Computed values

Compound  Space group  Case  Functional  Density [g/cm³]  Cohesive energy [eV/atom]  States at Fermi level [per eV per atom]
KAg₆F₃ (potassium silver fluoride)  R-3m  nonmagnetic calculation  DFT-r2SCAN  6.87  3.12  0.146